crystal  system  theory  remark  result
polar orthorhombic (Pca21) HfO2 with Al on 6.25% of the cation sites and compensating vacancies on 1.56% of the O sites  stress-free, one quasi-random Hf30Al2O63 cell  r2SCAN+rVV10  not checked against measurements  average ion-clamped dielectric constant ε$_∞$ 4.63
sphalerite-structure AlN:(Mg,Ti) with 4.17 at.% Mg and 4.17 at.% Ti relative to all cations  cell and ions relaxed to zero stress, single Al$_{44}$Mg$_2$Ti$_2$N$_{48}$ SQS cell  r2SCAN+rVV10  the same calculation in HSE06 missed its lab check  calculated bandgap energy (counting any defect levels) 2.6 eV
amorphous Al$_2$O$_3$ with 7.2 OH/nm²  reaction [C2H3O2]* + Mo(cht)(CO)3 → [C2H3O2]Mo(cht)(CO)2* + CO (Mo(cht)(CO)3 = tricarbonyl(cycloheptatriene)molybdenum) at a full inhibitor layer of acetic acid (bound by AcOH + OH* → C2H3O2* + H2O; 5.4 per nm²), 1.11 nm² of surface per supercell  rev-vdW-DF2//r2SCAN+rVV10  not checked against measurements; an unconfirmed saddle; one patch of a glass that a learned potential made; the reference layer relaxed to a lower form; the slab has a lower form  transition-state energy relative to the separated reactants 1.07 eV; activation barrier from the adsorbed state 1.66 eV
amorphous In-Ga-Zn oxide (In:Ga:Zn = 1:3:2)  O atom (of a hydroxyl; neighbours Zn at 1.98 Å (which has 5 O), In at 2.15 Å (6 O); H at 0.982 Å; 0.98 Å from the defect) at interstitial H (charge -1; as a hydroxyl; nearest metals Zn at 2.4 Å, In at 2.7 Å, In at 2.8 Å, Ga at 2.8 Å and Ga at 3.0 Å)  r2SCAN ΔSCF  a learned potential made the glass; it may ionize in a larger cell; metals trap two of the electrons, and in HSE06 such forms are almost never as stable as charge +1; without the cell's charged background, about 0.2 eV higher per unit of positive charge  O 1s core-level binding energy shift relative to the O average in the defect-free film 0.63 eV
amorphous TiO$_2$ with 4.1 OH/nm²  tetrakis(dimethylamido)titanium adsorbed on a full inhibitor layer of aniline (bound by aniline + OH* → C6H6N* + H2O; 2.7 per nm²), supercell area 1.46 nm², p$_{gas}$ = 10 Pa  transition-state theory on optB88-vdW//r2SCAN+rVV10  not checked against measurements; it binds more strongly between the inhibitors; one patch of a glass that a learned potential made; rates may be too high at low temperature; with estimated vibrations  log10(equilibrium coverage) of the molecularly adsorbed species at 250 °C, as a fraction of sites and with reactions neglected -1.0
4H-SiC  migration of the N$_{\mathrm{C}}$–V$_{\mathrm{C}}$ pair, path: the lowest for long-range travel within one plane, charge -1  hybrid DFT (HSE06)  not checked against measurements  migration energy 3.85 eV
gas-phase reaction Mg(dmap)2 + H2O → Mg(OH)(dmap) + Hdmap  dmap: 1-dimethylamino-2-propoxo  PBE0-D3(BJ)  not checked against measurements  298 K reaction enthalpy 71.1 kJ/mol; ΔS(298 K, 1 bar) for the reaction 64 J/(mol K)
the gas-phase reaction SeMe(OtBu) → SeMe + OtBu  -  CCSD(T)//PBE0-D3(BJ)  not checked against measurements  ΔH$_{diss}$(298 K) of the bond 231.1 kJ/mol
clean 2×1-reconstructed Si(001) surface  band of the Si-H stretch of SiH bonded to three Si (one mode per cell) at the reacting site after the step Ge2H6(g) → Ge2H5* + H* (at neighbouring atoms of two dimers in one row (bare Si and bare Si)), computational cell 2.4 nm² in area  DFT (PBEsol)  the product may have lower forms  mean bond distance of the stretching bonds 1.510 Å
amorphous In-Zn-O with In:Zn = 1:3  Zn atom (bonded to 3 O and 1 H; to 4 O without the defect; 1.76 Å from the defect) at interstitial H (charge -1; as H on metal; nearest metals Zn at 1.7 Å, Zn at 1.8 Å, In at 2.7 Å, Zn at 2.7 Å and Zn at 2.9 Å)  LAK on r2SCAN geometries  such values missed their lab check; a learned potential made the glass; usually not the lowest form at this charge  zinc-67 quadrupolar coupling C_Q 19.3 MHz
polar orthorhombic (Pca21) Hf0.5Zr0.5O2 with Gd on 12.5% of the cation sites and Ta on 12.5% of the cation sites  stress-free, one quasi-random Hf12Zr12Gd4Ta4O64 cell  hybrid DFT (HSE06)  not checked against measurements  K$_{VRH}$ 179 GPa; Hill-averaged shear modulus 99 GPa
pair of neutral He and Fe atoms in vacuum  sign convention: + for a positive Fe end, state: lowest found  scalar-relativistic r2SCAN  -  net electric dipole at a pair distance of 2 Å -1.63 D; net electric dipole at a pair distance of 2.2 Å -1.28 D; net electric dipole at a pair distance of 2.4 Å -0.97 D; net electric dipole at a pair distance of 2.6 Å -0.71 D; net electric dipole at a pair distance of 2.8 Å -0.52 D; net electric dipole at a pair distance of 3 Å -0.37 D
bare TiN(100)  C atom (bonded to 3 H and S) of intact adsorbed MeSO3H, coverage 0.86 per nm²  r2SCAN ΔSCF on r2SCAN+rVV10 geometries  its lab check passed, but had no case like this; at best metastable, as a reacted form is lower  C 1s core-electron binding energy (CEBE) from E$_F$ on a scale anchored to one measured line 287.50 eV
α-cristobalite SiO2(101) with 2.4 OSiMe3 and 2.4 OH per nm²  surface Si atom (bonded to O and 2 C, and to O of the adsorbate; 1.3 Å below the adsorbate-free surface's top heavy atom) beside reacted hexafluoroacetylacetone (enol) (turned into C6H5F6O2 (with CH3 from the slab, on Si)), coverage 0.61 per nm²  r2SCAN on r2SCAN+rVV10 geometries  one of several forms of this termination; other products may be lower  net Bader charge of the silicon atom in the ground state 3.00 e; Bader charge on Si in the core-hole state, including the charge of the hole 2.56 e
gaseous BiI  name: bismuth monoiodide  ωB97M-V//ωB97X-D3(BJ)  a ground state's spin is unsure  Bi 6p component of the MO hosting the attached electron after geometry relaxation of the anion 93 %; I 5p component of the MO hosting the attached electron after geometry relaxation of the anion 6 %; root-mean-square (RMS) radius of the orbital occupied by the extra electron in the geometry-optimized anion 2.1 Å
bare Ir(111)  N atom (bonded to 2 C and Si; one of 3 alike) of intact adsorbed SiH(NMe2)3, coverage 0.98 per nm²  RPBE ΔSCF on r2SCAN+rVV10 geometries  its lab check passed, but had no case like this; at best metastable, as a reacted form is lower  N 1s core-electron binding energy (CEBE) from E$_F$ on a scale anchored to one measured line 398.79 eV